DFT results

Task: estimate the DFT (PBE) result for Co₃Ni₃P₄ (Pmm2, orthorhombic) (remark: doubtful: the average over energy may be far from the value at the Fermi level itself, and can even change the other way).
Answer: density of states within about 0.4 eV of the Fermi energy 0.417 states/eV per atom

Q: What does DFT (PBEsol) give for YGa₂ (P6/mmm, hexagonal)?
A: The density of states within about 0.4 eV of the Fermi energy is 0.413 states/eV per atom.

Task: estimate the GFN1-xTB (tight binding) result for a Ta dopant on a Nb site (TaNb) (site 4 of 4) in ordered NbS₁.₅Se₀.₅ (P3m1, trigonal) (with 25% tantalum).
Answer: density of states within about 0.4 eV of the Fermi energy 0.929 states/eV per atom

Task: estimate the DFT-LDA result for a neutral interstitial H atom (Hᵢ) in ZrReSi (P31m, trigonal) (27 atoms/cell).
Answer: density of states within about 0.4 eV of the Fermi energy 0.204 states/eV per atom

Q: What does r²SCAN+rVV10 give for a neutral Ta-on-Hf antisite defect (TaHf) in HfTaNbC₃ (P3m1, trigonal) (24 atoms/cell)?
A: The density of states within about 0.4 eV of the Fermi energy is 0.295 states/eV per atom.

Task: estimate the r2SCAN meta-GGA result for Co3PdGeSi3 (R3).
Answer: density of states within about 0.4 eV of the Fermi energy 0.359 states/eV per atom

Q: What does DFT (PBEsol) give for TaSiC2 (P3m1)?
A: The density of states within about 0.4 eV of the Fermi energy is 0.407 states/eV per atom.

Q: What does DFT (PBEsol) give for Si₄C₃Ge (Pm, monoclinic)?
A: The density of states within about 0.4 eV of the Fermi energy is 0.125 states/eV per atom.

Q: What does DFT (PBEsol) give for ordered Ta₀.₆Nb₀.₄C (C2/m, monoclinic)?
A: The density of states within about 0.4 eV of the Fermi energy is 0.337 states/eV per atom.

Q: What does DFT (PBE) give for Pt₁₀AuAlP₂ (Pmmm, orthorhombic) (remark: doubtful)?
A: The density of states within about 0.4 eV of the Fermi energy is 0.461 states/eV per atom.

Q: What does DFT (PBEsol) give for a C dopant on a N site (CN) in Ca₂N (R-3m, rhombohedral) (with 8.33% carbon)?
A: The density of states within about 0.4 eV of the Fermi energy is 0.343 states/eV per atom.

Task: estimate the DFT (PBEsol) result for a Fe dopant on a Co site (FeCo) (site 1 of 4) in ordered Ba₀.₇₅Sr₀.₂₅CoO₃ (Pm, monoclinic) (with 12.5% iron).
Answer: density of states within about 0.4 eV of the Fermi energy 0.398 states/eV per atom, DOS spin polarization near EF -71.67 %, M_tot per cell 9 μ_B and maximum local spin moment 1.800 μ_B

Task: estimate the DFT (PBE) result for L12 Ag₃Au (Pm-3m, cubic).
Answer: density of states within about 0.4 eV of the Fermi energy 0.281 states/eV per atom, Hill shear modulus 28.17 GPa, Young's modulus (Voigt–Reuss–Hill average) 77.43 GPa and enthalpy of mixing ΔH_mix with respect to pure Fm-3m gold and Fm-3m silver -45.25 meV/atom

Task: estimate the DFT-LDA result for Cd substituting for Al (next to 7 Al and 5 Ti) in TiAl (Pmmm) (1 in 12).
Answer: density of states within about 0.4 eV of the Fermi energy 0.972 states/eV per atom

Q: What does DFT (PBEsol) give for a Ga dopant on a Si site (GaSi) (site 1 of 2) in WSiC₂ (P3m1, trigonal) (substitution level 1/8)?
A: The density of states within about 0.4 eV of the Fermi energy is 0.323 states/eV per atom.

Task: estimate the rSCAN result for a neutral Lu-on-Au antisite in LuAu2In (Fm-3m) (32-atom cell).
Answer: density of states within about 0.4 eV of the Fermi energy 0.355 states/eV per atom

Task: estimate the r2SCAN meta-GGA result for a Ga dopant on a Sn site (GaSn) in D019 Mn₃Sn (substitution level 1/6).
Answer: density of states within about 0.4 eV of the Fermi energy 0.752 states/eV per atom, DOS spin polarization near EF -49.27 %, M_tot per cell 67.37 μ_B and maximum local spin moment 3.748 μ_B

Task: estimate the DFT (PBE) result for MgIn₃ (I4/mmm, tetragonal).
Answer: density of states within about 0.4 eV of the Fermi energy 0.457 states/eV per atom

Q: What does DFT (PBEsol) give for a S dopant on a N site (SN) (site 2 of 2) in Zr₄CN₃ (C2/m, monoclinic) (with 16.7% sulfur) (remark: doubtful: the average over energy may be far from the value at the Fermi level itself, and can even change the other way)?
A: The density of states within about 0.4 eV of the Fermi energy is 0.281 states/eV per atom.

Q: What does DFT (PBEsol) give for a neutral vacant C site (VC) (site 3 of 5) in GeSi₅C₅Sn (P3m1, trigonal) (36 atoms/cell)?
A: The density of states within about 0.4 eV of the Fermi energy is 0.217 states/eV per atom.

Task: estimate the DFT-LDA result for ordered W₀.₅Mo₀.₅Te₂ (P2₁/m, monoclinic).
Answer: density of states within about 0.4 eV of the Fermi energy 0.340 states/eV per atom

Task: estimate the r2SCAN meta-GGA result for Ta₃Nb₂CrN₆ (P3, trigonal).
Answer: density of states within about 0.4 eV of the Fermi energy 0.268 states/eV per atom and DOS spin polarization near EF 67.35 %

Task: estimate the r2SCAN meta-GGA result for a Pb dopant on an Ag site (PbAg) (next to 1 Ag and 6 In) in Ag₃In₄Sb (Pm, monoclinic) (with 16.7% lead).
Answer: density of states within about 0.4 eV of the Fermi energy 0.353 states/eV per atom

Task: estimate the r2SCAN meta-GGA result for ordered TiW₀.₅Mo₀.₅Si₂ (Pmm2, orthorhombic).
Answer: density of states within about 0.4 eV of the Fermi energy 0.403 states/eV per atom